- Ni2BiPO7 (space group Cm), on the lattice of Ni2VPO7: r²SCAN+rVV10 largest spin moment on one atom 1.674 μB
- MnMoN2 (space group P63/mmc): DFT-HSE06 (remark: not the ground state) largest spin moment on one atom 4.332 μB
- tetragonal EuFLiS (space group P4/nmm): PBEsol+SOC largest spin moment on one atom 6.603 μB, largest orbital moment on one atom, in size 0.101 μB
- rhombohedral NiO3Zr (space group R-3), +1% (10-10) biaxial strain: r²SCAN+rVV10 largest spin moment on one atom 1.687 μB, energy relative to the unstrained cell 1.669 meV/atom, mean in-plane stress, positive in tension 2.376 GPa
- trigonal C4CrHfSi2 (space group P3m1): DFT-HSE06 largest spin moment on one atom 2.146 μB
- InFeB2O6 (space group R-3), -1% uniaxial strain along [11-20]: DFT-PBEsol (remark: not the ground state) largest spin moment on one atom 3.969 μB, energy relative to the unstrained cell 0.758 meV/atom, uniaxial stress, positive in tension -2.495 GPa
- trigonal S3SeVW (space group P3m1), lattice fixed to that of TaWS3Se: HSE06+D3(BJ) largest spin moment on one atom 1.098 μB
- tetragonal O5VW (space group P4/n): r²SCAN+D3(BJ)-ATM largest spin moment on one atom 0.746 μB
- monoclinic Ce3Li2NaS6 (space group C2/m): AM05 largest spin moment on one atom 0.902 μB
- monoclinic Co2MgO6Sr3 (space group C2): rev-vdW-DF2 (remark: not the ground state) largest spin moment on one atom 2.394 μB
- orthorhombic CaMg2O4V (space group Cmmm): r²SCAN-L (remark: not the ground state) largest spin moment on one atom 2.560 μB
- hexagonal Cl3FrMn (space group P63/mmc): vdW-DF-cx+U+SOC (remark: not the ground state) largest spin moment on one atom 4.595 μB, largest orbital moment on one atom, in size 0.001 μB
- tetragonal K2NiO2Se2Sr2 (space group I4/mmm): PBEsol+U largest spin moment on one atom 1.770 μB
- Ba2FeAg (space group R3m), on the lattice of Ba2FeLi: DFT-HSE06 largest spin moment on one atom 3.389 μB
- FrFeF6 (space group R-3m): DFT-PBEsol largest spin moment on one atom 2.240 μB
- triclinic Br3Cl3Cs2Pu (space group P1): TM largest spin moment on one atom 4.331 μB
- orthorhombic AsCaMn2N (space group Cmcm): DFT-HSE06 (remark: not the ground state) largest spin moment on one atom 3.272 μB
- La2CrMoO8 (space group C2), +1% uniaxial strain along [001]: DFT-r2SCAN largest spin moment on one atom 1.612 μB
- monoclinic LiLu2O6Ru (space group P21/c), -2.4% [010] uniaxial strain: DFT-HSE06 largest spin moment on one atom 1.841 μB, energy relative to the unstrained cell 3.466 meV/atom, uniaxial stress, positive in tension -4.238 GPa
- tetragonal FeGa2Te4 (space group P-42m), -1.2% [001] uniaxial strain: HISS (remark: not the ground state) largest spin moment on one atom 3.666 μB, energy relative to the unstrained cell 0.561 meV/atom, uniaxial stress, positive in tension -0.484 GPa
- orthorhombic Cr2MgO5 (space group Cmcm): HISS largest spin moment on one atom 1.860 μB
- rhombohedral Ba2BiO6Os (space group R-3), +1.5% [1-100] uniaxial strain: B3LYP (remark: not the ground state) largest spin moment on one atom 1.686 μB, energy relative to the unstrained cell 0.998 meV/atom, uniaxial stress, positive in tension 1.721 GPa
- rhombohedral AgCuF6 (space group R-3): AM05 (remark: doubtful: a missing or small moment may come from starting with too little spin, or none) largest spin moment on one atom 0.000 μB
- VClBr3 (space group Pmn21), at 2 GPa: sX-LDA largest spin moment on one atom 1.353 μB